Relaxed structures from a DFT study of interstitial O near the interface of amorphous ZrO2 on amorphous Al2O3

They can include metastable forms and reference structures, such as a clean host or a free molecule. Learned potentials proposed many of the starting structures, and made any amorphous part.

A periodic cell (Al52O159Zr40, charge +2), relaxed in r2SCAN:
251
Lattice="11 0 0 0 11 0 0 0 23.5601" pbc="T T T"
O 0.695 4.525 0.135
Zr 0.003 6.546 0.205
Zr 1.087 9.488 0.315
Zr 4.601 2.279 0.435
O 2.294 0.158 0.519
O 9.573 3.097 0.543
O 3.84 5.377 0.503
O 6.912 7.153 0.572
Zr 8.078 1.791 0.776
O 9.833 8.165 1.005
Zr 7.885 8.858 0.989
Zr 4.385 10.022 1.042
O 8.478 10.9 1.365
O 1.327 7.651 1.472
O 4.28 7.759 1.457
O 0.819 1.926 1.642
O 7.434 4.929 1.599
O 6.195 9.777 1.772
Zr 5.391 5.767 1.912
O 4.288 1.053 1.994
O 4.994 3.649 2.046
O 10.167 5.754 2.106
Zr 10.968 3.776 2.163
O 0.555 9.97 2.264
O 6.936 1.615 2.567
O 3.172 9.83 2.697
Zr 2.007 0.602 2.756
Zr 10.611 8.175 2.924
O 1.642 4.282 3.009
O 8.438 8.951 3.089
Zr 2.95 7.884 3.279
Zr 8.328 5.327 3.383
O 3.928 6.109 3.391
O 6.659 6.665 3.397
Zr 7.393 10.761 3.357
Zr 5.186 2.34 3.6
O 9.517 3.574 3.637
O 1.185 7.048 3.957
O 3.298 1.559 4.128
O 6.966 3.908 4.224
O 9.004 0.663 4.263
O 9.422 6.979 4.339
O 0.971 0.75 4.491
O 6.086 9.602 4.487
Zr 2.691 4.875 4.552
O 4.425 3.852 4.737
O 10.975 9.04 4.823
Zr 7.479 7.937 4.877
Zr 8.351 2.482 5.053
O 6.469 1.476 5.197
O 3.445 8.341 5.194
Zr 10.402 10.814 5.526
O 1.745 3.353 5.626
O 7.564 5.972 5.72
Zr 0.08 7.134 5.774
O 8.576 9.504 5.764
Zr 2.388 1.415 5.97
Zr 5.874 4.719 5.979
O 1.676 5.85 6.092
Zr 4.815 9.457 6.159
O 10.065 1.959 6.295
O 4.206 0.432 6.374
O 10.217 5.351 6.432
O 4.215 5.879 6.475
O 7.713 3.482 6.734
O 6.471 8.279 6.651
O 1.439 10.801 6.764
O 4.909 3.232 7.205
Zr 0.722 4.111 7.212
Zr 5.865 1.399 7.446
O 1.013 8.045 7.366
Zr 8.464 5.285 7.578
Zr 2.904 6.908 7.551
O 10.065 10.415 7.586
O 7.875 0.722 7.664
Zr 7.923 9.491 7.667
O 1.639 2.31 7.932
O 8.973 7.461 7.895
O 6.403 5.35 8.004
O 3.697 8.773 7.96
O 5.897 10.312 7.969
Zr 9.625 1.534 8.262
O 10.027 3.704 8.438
Zr 0.93 9.869 8.381
O 1.53 5.487 8.505
O 4.18 1.056 9.047
Zr 5.084 4.23 9.002
O 6.287 2.506 9.221
O 3.922 6.222 9.44
O 0.112 0.668 9.543
Zr 4.414 10.024 9.531
O 8.6 5.53 9.637
O 3.214 3.713 9.742
O 8.706 9.432 9.655
Zr 2.284 1.753 9.82
O 2.311 10.476 9.823
Zr 9.46 7.354 9.927
O 9.026 2.091 10.14
O 1.687 7.683 10.095
O 0.396 8.395 10.115
O 5.986 8.464 10.113
Zr 2.054 5.312 10.436
O 0.905 3.616 10.631
Zr 9.625 3.983 10.632
O 5.841 10.897 10.844
Zr 5.606 1.875 11.028
O 5.544 4.127 11.054
O 10.741 5.964 11.062
Zr 4.774 7.169 11.068
Zr 7.421 9.647 11.219
O 3.742 8.901 11.296
Zr 10.246 0.838 11.473
O 3.697 1.722 11.493
O 8.532 7.789 11.599
O 1.325 1.39 11.827
Zr 1.687 8.986 11.85
O 8.277 0.368 11.959
O 8.272 4.375 12.147
O 3.168 6.14 12.053
O 6.307 6.49 12.237
O 10.238 2.731 12.283
Al 6.563 4.713 12.308
O 0.01 10.069 12.313
Al 0.95 3.147 12.39
O 6.483 2.147 12.873
Al 10.816 6.224 12.854
Al 2.791 1.247 12.961
Al 7.682 7.3 13.133
O 1.101 7.472 13.059
O 0.798 4.783 13.173
O 7.155 9.071 13.164
Al 8.145 1.374 13.494
O 2.172 10.443 13.461
O 2.274 2.9 13.588
O 9.18 6.233 13.658
O 4.301 0.633 13.79
O 9.86 0.755 13.843
Al 2.794 6.59 13.806
O 3.586 8.194 14.039
O 6.627 4.562 14.073
Al 0.324 10.693 14.114
Al 8.424 4.531 14.182
Al 5.656 1.564 14.356
O 8.668 2.808 14.465
Al 3.696 10.014 14.474
O 4.408 5.875 14.609
O 7.061 0.496 14.686
O 6.889 7.229 14.833
Al 6.931 9.729 14.787
Al 1.554 4.113 14.852
O 0.887 1.198 15.087
Al 10.247 2.125 15.091
Al 5.045 7.558 15.056
O 1.953 5.852 15.236
O 5.274 9.421 15.234
Al 5.394 4.595 15.322
O 10.762 9.672 15.426
O 10.847 3.841 15.457
O 5.221 2.766 15.592
O 8.185 9.164 15.892
O 8.438 5.164 15.961
O 3.163 10.897 15.963
Al 8.218 7.273 16.07
Al 2.189 1.401 16.244
O 2.399 3.227 16.185
O 9.973 7.064 16.321
O 9.669 1.236 16.51
Al 10.238 5.179 16.597
Al 9.25 10.453 16.579
Al 10.935 8.484 16.716
O 4.996 7.201 16.824
O 3.595 7.686 16.893
Al 2.205 6.349 16.991
O 5.826 4.768 17.088
Al 5.517 2.515 17.405
O 1.408 7.945 17.443
Al 4.113 10.505 17.398
Al 7.636 4.726 17.546
O 0.692 5.516 17.531
O 7.277 2.884 17.598
O 5.316 0.801 17.748
O 7.49 6.98 17.687
O 7.938 0.07 17.76
Al 8.552 1.712 17.75
O 10.232 9.706 17.858
O 2.465 1.574 17.96
Al 2.512 3.452 17.975
O 9.554 4.399 18.126
O 3.161 5.253 18.05
O 5.309 9.441 18.109
Al 5.957 7.849 18.248
O 2.747 10.163 18.471
O 4.323 3.219 18.617
Al 4.847 5.077 18.623
Al 6.564 10.558 18.695
Al 2.049 8.661 18.909
O 1.131 3.601 19.121
Al 0.119 5.1 19.216
O 9.161 2.014 19.349
O 7.602 5.076 19.34
O 5.352 6.646 19.37
O 7.256 8.829 19.422
Al 10.608 10.401 19.443
Al 2.505 0.587 19.54
Al 8.048 6.843 19.493
O 9.755 6.873 19.683
O 0.696 0.726 19.771
Al 8.796 3.784 19.785
O 0.624 9.042 19.912
O 1.085 6.255 20.241
O 2.992 7.947 20.196
O 6.607 0.45 20.281
Al 0.837 2.42 20.411
O 5.259 4.481 20.442
O 2.605 2.072 20.533
Al 3.88 3.259 20.578
O 9.294 10.672 20.561
Al 8.199 1.241 20.698
O 10.254 4.173 20.741
Al 10.992 7.59 20.658
O 3.639 10.701 20.783
O 7.759 2.99 21.009
Al 2.66 6.338 21.046
Al 5.755 6.111 21.138
O 7.287 7.06 21.148
Al 7.143 8.815 21.214
O 2.909 4.569 21.38
Al 3.89 8.952 21.365
Al 5.183 0.343 21.455
O 4.972 2.259 21.592
O 5.573 9.422 21.665
Al 6.316 3.475 21.791
O 4.354 6.968 21.906
O 0.367 2.413 22.146
Al 9.428 10.583 22.327
O 0.056 8.086 22.36
O 8.422 1.011 22.47
O 6.433 5.083 22.505
O 8.241 9.284 22.541
Al 10.299 3.857 22.581
O 1.995 6.423 22.776
O 9.375 5.499 22.935
O 10.987 10.924 23.027
O 3.106 8.91 23.058
O 5.066 0.381 23.24
Al 2.471 4.569 23.151
Al 1.25 1.553 23.472
O 6.533 2.734 23.477
O 2.72 2.798 23.466
Al 7.716 5.678 23.535
Al 3.509 7.104 23.527

A periodic cell (Al52O159Zr40), relaxed in r2SCAN:
251
Lattice="11 0 0 0 11 0 0 0 23.5601" pbc="T T T"
O 0.705 4.526 0.139
Zr 0.016 6.56 0.209
Zr 4.611 2.27 0.442
Zr 1.081 9.483 0.371
O 2.285 0.155 0.531
O 9.583 3.097 0.531
O 3.828 5.378 0.507
O 6.964 7.175 0.57
Zr 8.095 1.782 0.799
O 9.922 8.22 1.027
Zr 7.935 8.877 1.022
Zr 4.417 10.005 1.048
O 4.318 7.754 1.439
O 8.527 10.905 1.361
O 1.395 7.617 1.464
O 0.83 1.944 1.646
O 7.437 4.94 1.615
O 6.234 9.797 1.768
Zr 5.384 5.771 1.923
O 4.29 1.054 1.992
O 4.999 3.649 2.031
O 10.187 5.802 2.122
Zr 10.985 3.797 2.177
O 0.6 9.928 2.326
O 6.921 1.595 2.553
O 3.197 9.833 2.672
Zr 2.032 0.608 2.758
Zr 10.635 8.1 3
O 1.622 4.314 3.06
O 8.446 8.941 3.091
Zr 2.934 7.885 3.266
Zr 8.313 5.331 3.419
O 3.919 6.116 3.382
O 6.642 6.679 3.397
Zr 7.408 10.767 3.426
Zr 5.175 2.353 3.611
O 9.502 3.584 3.605
O 1.205 7.048 4.004
O 3.285 1.579 4.12
O 9.054 0.72 4.188
O 6.95 3.909 4.225
O 9.399 6.976 4.367
O 0.963 0.764 4.466
O 6.055 9.574 4.468
Zr 2.67 4.948 4.616
O 4.414 3.888 4.721
Zr 7.475 7.945 4.874
O 10.922 8.992 4.913
Zr 8.352 2.489 5.039
O 6.481 1.433 5.14
O 3.438 8.394 5.138
Zr 10.402 10.831 5.518
O 1.791 3.379 5.643
O 7.558 5.968 5.693
O 8.493 9.646 5.65
Zr 2.343 1.398 5.98
Zr 5.85 4.756 5.992
Zr 10.981 7.142 5.98
O 1.651 5.891 6.185
Zr 4.783 9.445 6.151
O 4.164 0.416 6.301
O 10.044 1.954 6.279
O 10.23 5.195 6.291
O 4.197 5.922 6.467
O 7.735 3.462 6.722
O 6.51 8.301 6.659
O 1.317 10.841 6.759
O 4.89 3.265 7.2
Zr 0.756 4.129 7.235
Zr 5.773 1.419 7.447
O 1.112 8.078 7.428
Zr 8.524 5.269 7.539
O 7.803 0.801 7.631
Zr 7.837 9.677 7.58
O 9.949 10.459 7.579
Zr 2.904 6.895 7.698
O 9.363 7.336 7.661
O 1.6 2.316 7.915
O 5.845 10.351 7.929
O 6.455 5.314 7.973
O 3.765 8.747 7.971
Zr 9.569 1.613 8.255
O 10.033 3.741 8.431
Zr 0.775 9.867 8.445
O 1.554 5.465 8.571
O 4.039 1.027 8.903
Zr 5.128 4.239 9.035
O 6.219 2.437 9.225
O 4.119 6.076 9.445
O 0.028 0.742 9.523
O 8.439 9.304 9.495
Zr 4.34 10.059 9.538
O 8.62 5.582 9.579
Zr 2.267 1.784 9.792
O 3.242 3.653 9.766
O 2.222 10.448 9.803
Zr 9.516 7.446 9.88
O 0.103 8.717 10.05
O 8.955 2.176 10.128
O 5.81 8.499 10.17
O 2.323 7.412 10.334
Zr 2.148 5.327 10.517
O 0.86 3.68 10.641
Zr 9.618 4.056 10.629
O 5.867 10.961 10.688
Zr 5.635 1.898 11.101
O 5.601 4.054 11.079
O 10.7 6.052 11.082
Zr 4.493 7.295 11.111
Zr 7.322 9.616 11.178
Zr 10.212 0.843 11.464
O 3.714 1.614 11.455
O 3.703 9.162 11.452
O 8.495 7.834 11.565
Zr 1.591 8.959 11.589
O 1.308 1.414 11.777
O 8.247 0.343 11.934
O 8.245 4.456 12.155
O 3.288 5.894 12.226
O 6.199 6.568 12.219
O 10.198 2.729 12.277
Al 6.521 4.83 12.297
O 10.965 10.098 12.316
Al 0.911 3.155 12.373
Al 2.764 1.206 12.922
O 6.497 2.106 12.931
Al 10.817 6.275 12.861
O 1.167 7.462 13.026
Al 7.625 7.337 13.085
O 0.729 4.777 13.193
O 7.056 9.098 13.156
O 2.135 10.454 13.443
Al 8.136 1.343 13.507
O 2.248 2.885 13.557
O 9.153 6.299 13.669
O 4.296 0.622 13.783
Al 2.781 6.588 13.824
O 9.834 0.746 13.859
Al 8.405 4.543 14.137
O 6.603 4.586 14.059
O 3.64 8.167 14.065
Al 0.326 10.672 14.077
Al 5.651 1.522 14.391
Al 3.649 10.002 14.419
O 8.656 2.816 14.458
O 7.061 0.464 14.726
O 4.39 5.863 14.733
Al 1.541 4.102 14.831
O 6.864 7.272 14.836
Al 6.895 9.694 14.813
O 0.866 1.198 15.083
Al 10.234 2.12 15.084
Al 5.033 7.537 15.103
O 1.925 5.847 15.246
Al 5.399 4.577 15.339
O 5.226 9.459 15.355
O 10.759 9.671 15.421
O 10.848 3.823 15.481
O 5.235 2.748 15.61
O 8.435 5.168 15.948
O 8.188 9.151 15.893
O 3.132 10.881 15.932
Al 8.232 7.247 16.041
Al 2.184 1.387 16.221
O 2.406 3.224 16.166
O 9.987 7.051 16.325
O 9.662 1.233 16.511
Al 10.245 5.168 16.593
Al 9.26 10.446 16.562
Al 10.942 8.48 16.705
O 5.003 7.206 16.877
Al 2.204 6.329 16.993
O 3.604 7.689 16.953
O 5.848 4.768 17.099
Al 4.185 10.382 17.269
Al 5.524 2.473 17.409
O 1.413 7.931 17.432
Al 7.649 4.728 17.549
O 0.696 5.497 17.547
O 7.279 2.868 17.623
O 5.324 0.749 17.699
O 7.516 6.964 17.683
O 7.958 0.056 17.779
Al 8.563 1.703 17.762
O 2.446 1.578 17.938
O 10.242 9.701 17.851
Al 2.507 3.439 17.961
O 9.549 4.387 18.118
O 3.171 5.235 18.053
O 5.346 9.41 18.167
Al 6 7.826 18.277
O 2.813 10.142 18.414
O 4.339 3.198 18.612
Al 4.864 5.062 18.621
Al 6.574 10.556 18.699
Al 2.099 8.653 18.879
O 1.135 3.586 19.137
Al 0.124 5.09 19.232
O 7.618 5.079 19.349
O 9.185 2.011 19.356
O 5.371 6.626 19.388
Al 10.634 10.382 19.437
Al 2.558 0.56 19.483
Al 8.076 6.846 19.506
O 7.31 8.785 19.451
O 9.784 6.869 19.685
O 0.742 0.69 19.756
Al 8.801 3.781 19.788
O 0.665 9.028 19.887
O 1.112 6.243 20.232
O 3.017 7.935 20.188
O 6.625 0.443 20.278
Al 0.888 2.371 20.402
O 5.28 4.463 20.445
O 2.648 2.041 20.504
Al 3.904 3.243 20.572
O 9.333 10.673 20.568
Al 8.221 1.233 20.704
O 10.237 4.21 20.75
Al 0.031 7.586 20.651
O 3.666 10.68 20.759
O 7.766 2.979 21.004
Al 2.685 6.325 21.04
Al 5.771 6.092 21.15
O 7.309 7.03 21.173
Al 7.166 8.784 21.244
O 2.928 4.551 21.373
Al 3.903 8.94 21.368
Al 5.196 0.33 21.453
O 4.992 2.243 21.587
O 5.593 9.406 21.665
Al 6.333 3.458 21.806
O 4.364 6.953 21.912
O 0.387 2.416 22.126
Al 9.446 10.583 22.339
O 0.067 8.085 22.351
O 8.431 1.006 22.472
O 6.44 5.068 22.525
O 8.272 9.276 22.548
Al 10.31 3.864 22.581
O 1.999 6.412 22.753
O 9.387 5.507 22.955
O 10.999 10.932 23.047
Al 2.478 4.561 23.145
O 3.11 8.905 23.056
O 5.059 0.369 23.231
Al 1.244 1.546 23.478
O 6.546 2.712 23.478
O 2.729 2.789 23.457
Al 3.495 7.105 23.535
Al 7.726 5.682 23.552

A periodic cell (Al52O159Zr40, net moment 2 μB), relaxed in r2SCAN:
251
Lattice="11 0 0 0 11 0 0 0 23.5601" pbc="T T T"
O 0.698 4.449 0.123
Zr 0.038 6.496 0.248
Zr 1.164 9.474 0.258
O 2.362 0.146 0.444
Zr 4.619 2.273 0.433
O 3.98 5.327 0.368
O 6.878 7.22 0.436
O 9.6 3.031 0.522
Zr 8.103 1.737 0.749
Zr 4.406 9.995 0.981
O 9.738 8.002 1.096
Zr 7.893 8.864 1.065
O 4.262 7.713 1.365
O 8.484 10.885 1.395
O 7.447 5.004 1.513
O 1.267 7.735 1.531
O 0.9 1.909 1.611
Zr 5.395 5.763 1.849
O 6.173 9.771 1.806
O 4.269 1.05 1.974
O 5 3.647 2.034
O 10.204 5.635 2.089
Zr 10.996 3.727 2.173
O 0.526 10.042 2.209
O 6.908 1.622 2.511
O 3.144 9.797 2.59
Zr 2.031 0.589 2.746
Zr 10.638 8.282 2.927
O 1.653 4.274 3.047
O 8.445 9.023 3.136
Zr 2.945 7.852 3.198
Zr 8.354 5.344 3.299
O 3.934 6.083 3.345
O 6.713 6.714 3.332
Zr 7.374 10.818 3.411
Zr 5.18 2.342 3.601
O 9.514 3.562 3.63
O 1.177 7.075 3.952
O 3.302 1.546 4.133
O 6.983 3.969 4.222
O 9.01 0.715 4.276
O 9.419 6.982 4.303
O 0.972 0.752 4.482
O 6.079 9.626 4.498
Zr 2.714 4.88 4.588
O 4.44 3.85 4.766
O 10.966 9.08 4.846
Zr 7.476 7.958 4.868
O 6.483 1.474 5.108
Zr 8.333 2.536 5.072
O 3.452 8.404 5.067
O 1.756 3.348 5.638
Zr 10.383 10.853 5.559
Zr 0.084 7.143 5.747
O 7.498 6.045 5.787
O 8.561 9.534 5.77
Zr 2.363 1.4 5.992
Zr 5.859 4.748 6.035
O 1.662 5.852 6.102
Zr 4.771 9.444 6.148
O 4.195 0.426 6.347
O 10.058 2.01 6.332
O 10.184 5.413 6.472
O 4.187 5.912 6.484
O 6.437 8.317 6.644
O 7.709 3.54 6.745
O 1.353 10.842 6.794
Zr 0.677 4.101 7.203
O 4.897 3.224 7.254
O 0.998 8.044 7.355
Zr 5.775 1.373 7.546
O 7.803 0.784 7.648
Zr 8.431 5.358 7.626
O 9.986 10.463 7.625
Zr 2.845 6.881 7.652
Zr 7.855 9.529 7.673
O 8.881 7.537 7.946
O 3.671 8.753 7.946
O 1.589 2.346 7.963
O 5.836 10.313 8.019
O 6.372 5.305 8.073
Zr 9.559 1.587 8.299
Zr 0.8 9.841 8.428
O 9.993 3.741 8.469
O 1.538 5.403 8.509
O 3.962 0.982 8.961
Zr 5.07 4.16 9.09
O 6.137 2.381 9.356
O 3.999 6.131 9.476
Zr 4.318 10.017 9.55
O 0.056 0.756 9.584
O 8.576 5.585 9.67
O 8.508 9.536 9.664
O 3.188 3.669 9.816
Zr 2.216 1.764 9.853
O 2.187 10.424 9.883
O 1.993 7.502 10.028
Zr 9.398 7.49 9.973
O 0.09 8.662 10.055
O 8.958 2.159 10.169
O 5.886 8.499 10.153
Zr 2.051 5.328 10.471
O 0.844 3.683 10.704
Zr 9.616 4.061 10.652
O 5.705 10.937 10.855
O 10.677 6.051 11.096
Zr 4.692 7.194 11.105
O 5.538 4.068 11.159
Zr 5.58 1.891 11.318
O 3.652 8.918 11.334
Zr 7.296 9.725 11.253
Zr 10.158 0.911 11.522
O 3.646 1.686 11.59
Zr 1.532 9.022 11.591
O 8.451 7.907 11.653
O 1.256 1.463 11.908
O 8.16 0.455 12.026
O 3.158 6.078 12.093
O 8.246 4.409 12.192
O 6.261 6.527 12.225
O 10.174 2.795 12.324
Al 6.546 4.782 12.345
O 10.887 10.101 12.294
Al 0.886 3.21 12.478
Al 10.783 6.311 12.879
O 1.101 7.537 12.97
Al 2.701 1.272 13.085
O 6.377 2.09 13.147
O 0.717 4.846 13.24
Al 7.592 7.358 13.156
O 6.943 9.095 13.177
O 2.093 10.417 13.356
Al 8.071 1.399 13.624
O 2.178 2.943 13.74
O 9.122 6.319 13.681
Al 2.706 6.676 13.774
O 4.183 0.608 13.949
O 9.854 0.785 13.869
O 3.651 8.187 14.004
Al 0.285 10.636 14.049
O 6.635 4.658 14.094
Al 8.414 4.556 14.174
Al 3.569 9.94 14.364
O 8.7 2.841 14.555
O 4.323 5.888 14.582
O 7.093 0.44 14.806
Al 5.535 1.402 14.756
Al 6.887 9.687 14.828
Al 1.585 4.254 14.939
O 6.801 7.265 14.882
Al 4.949 7.528 15.133
O 0.915 1.064 15.165
Al 10.303 2.095 15.15
O 1.81 6.077 15.205
Al 5.35 4.686 15.289
O 5.229 9.466 15.384
O 10.8 9.624 15.432
O 5.102 2.963 15.505
O 10.942 3.788 15.579
O 8.239 9.107 15.768
O 8.434 5.203 15.958
Al 8.256 7.245 16.044
O 2.955 10.299 15.958
O 10.026 7.023 16.31
O 9.673 1.148 16.528
O 2.56 4.176 16.498
Al 9.265 10.346 16.527
Al 1.733 0.391 16.576
O 5.176 0.84 16.742
Al 10.239 5.157 16.652
Al 0.098 8.384 16.703
O 4.503 7.359 16.82
Al 4.452 10.235 17.007
O 5.831 4.917 17.064
Al 2.207 6.035 17.054
Al 5.387 2.507 17.217
O 1.682 7.812 17.324
O 7.155 2.817 17.508
Al 7.63 4.636 17.5
Al 8.463 1.652 17.689
O 0.606 5.559 17.69
O 7.476 7.143 17.662
O 0.935 10.271 17.749
O 7.94 10.981 17.734
O 2.373 1.52 17.75
O 10.003 9.395 17.871
Al 2.446 3.259 17.983
O 9.471 4.269 18.045
Al 5.757 7.679 17.963
O 5.659 9.435 18.115
O 3.199 10.184 18.416
O 4.292 3.222 18.477
Al 4.914 5.065 18.636
O 3.184 5.573 18.673
Al 2.093 8.812 18.714
Al 7.019 10.166 18.941
O 1.093 3.563 19.127
O 9.111 1.997 19.262
O 7.616 5.088 19.269
O 5.519 6.656 19.349
Al 10.778 10.363 19.305
Al 0.095 5.121 19.352
Al 2.663 0.541 19.482
Al 8.064 6.898 19.469
Al 8.791 3.765 19.732
O 9.803 6.751 19.73
O 7.696 8.76 19.72
O 0.871 0.649 19.873
O 0.691 8.961 19.866
O 3.068 8.01 19.972
O 6.689 0.397 20.23
O 2.735 2.092 20.339
Al 0.942 2.348 20.402
O 5.321 4.439 20.358
O 1.109 6.205 20.388
Al 2.866 6.222 20.411
O 9.461 10.726 20.484
Al 3.947 3.281 20.579
Al 8.275 1.223 20.664
O 10.212 4.155 20.733
Al 0.05 7.568 20.692
O 3.701 10.693 20.795
O 7.798 2.962 20.989
Al 5.807 6.052 21.102
O 7.364 6.917 21.247
O 2.959 4.579 21.322
Al 3.931 8.892 21.254
Al 5.268 0.289 21.433
Al 7.228 8.649 21.423
O 5.029 2.227 21.544
O 5.638 9.356 21.61
O 4.341 6.929 21.724
Al 6.374 3.409 21.808
O 0.432 2.405 22.102
Al 9.526 10.557 22.248
O 8.469 0.957 22.431
O 0.074 8.119 22.403
O 6.411 5.02 22.486
Al 10.315 3.836 22.572
O 8.347 9.28 22.611
O 9.404 5.481 22.925
O 1.967 6.38 22.986
O 3.154 8.875 22.958
O 0.042 10.932 23.027
Al 2.483 4.603 23.075
O 5.146 0.361 23.217
Al 1.297 1.54 23.442
O 2.766 2.801 23.386
Al 7.717 5.752 23.414
Al 3.555 7.05 23.377
O 6.559 2.691 23.468
